{"compound": "gaseous POI2", "system": "name: diiodooxophosphorus", "method": "ωB97X-D3(BJ)", "net Hirshfeld charge on the P atom [e]": 0.29, "net Hirshfeld charge on the O atom [e]": -0.32, "per-atom I Hirshfeld charge [e]": 0.01, "net Hirshfeld spin population at the P site": 0.39, "net Hirshfeld spin population at the O site": 0.19, "Hirshfeld spin density on each iodine atom": 0.21}
{"compound": "gaseous PMe2(SMe)⁺", "system": "doublet, cation of: (methanethiolato)dimethylphosphine", "method": "ωB97X-D3(BJ)", "net Hirshfeld charge on the P atom [e]": 0.36, "Hirshfeld charge on each CH3 ligand [e]": 0.16, "Hirshfeld charge on the methanethiolato ligand [e]": 0.31, "net Hirshfeld spin population at the P site": 0.55, "unpaired spin population on each methyl ligand from Hirshfeld analysis": 0.09, "Hirshfeld spin population on the methanethiolato ligand": 0.29}
{"compound": "gaseous PH2(tBu)⁺", "system": "doublet, cation of: (tert-butyl)phosphine", "method": "ωB97X-D3(BJ)", "net Hirshfeld charge on the P atom [e]": 0.49, "Hirshfeld charge on each terminal H atom bonded to the central P [e]": 0.08, "Hirshfeld partial charge of the t-Bu group [e]": 0.35, "net Hirshfeld spin population at the P site": 0.78, "unpaired spin population on each terminal H of the central P from Hirshfeld analysis": 0.04, "Hirshfeld spin population on the tert-butyl ligand": 0.15}
{"compound": "gaseous P(vinyl)", "system": "name: vinylphosphorus", "method": "ωB97X-D3(BJ)", "net Hirshfeld charge on the P atom [e]": 0.11, "net charge on the vinyl ligand from Hirshfeld population analysis [e]": -0.11}
{"compound": "gaseous PCl2(NEtMe)⁺", "system": "doublet, cation of: dichloro(ethylmethylamino)phosphine", "method": "ωB97X-D3(BJ)", "remark": "the ion is at best metastable", "net Hirshfeld charge on the P atom [e]": 0.40, "per-atom Cl Hirshfeld charge [e]": 0.10, "Hirshfeld partial charge on the ethylmethylamino group [e]": 0.40, "net Hirshfeld spin population at the P site": 0.38, "Hirshfeld spin density on each chlorine atom": 0.10, "Hirshfeld spin population (N_α − N_β) of the N(Et)Me group": 0.40}
{"compound": "gaseous PMe2(NCO)⁺", "system": "doublet, cation of: (isocyanato)dimethylphosphine", "method": "ωB97X-D3(BJ)", "net Hirshfeld charge on the P atom [e]": 0.52, "Hirshfeld charge on each CH3 ligand [e]": 0.19, "Hirshfeld charge on the isocyanato ligand [e]": 0.10, "net Hirshfeld spin population at the P site": 0.63, "unpaired spin population on each methyl ligand from Hirshfeld analysis": 0.1, "Hirshfeld spin population on the isocyanato ligand": 0.18}
{"compound": "gaseous PHBr⁻", "system": "singlet, anion of: bromohydridophosphorus", "method": "ωB97X-D3(BJ)", "net Hirshfeld charge on the P atom [e]": -0.55, "net Hirshfeld charge on the H atom [e]": -0.08, "net Hirshfeld charge on the Br atom [e]": -0.37}
{"compound": "gaseous PO2⁻", "system": "singlet, anion of: phosphorus dioxide", "method": "ωB97X-D3(BJ)", "net Hirshfeld charge on the P atom [e]": 0.01, "per-atom O Hirshfeld charge [e]": -0.51}
{"compound": "gaseous PH", "system": "name: phosphorus monohydride", "method": "ωB97X-D3(BJ)", "net Hirshfeld charge on the P atom [e]": 0.01, "net Hirshfeld charge on the H atom [e]": -0.01, "net Hirshfeld spin population at the P site": 1.93, "net Hirshfeld spin population at the H site": 0.07}